Simulation summary

compound; symmetry; functional; avg. NN distance at the Mg site (6 neighbors) [Å]
HgMg5O6; #12; r2SCAN; 2.148
CdMgH2O2F2; #6; r2SCAN; 2.077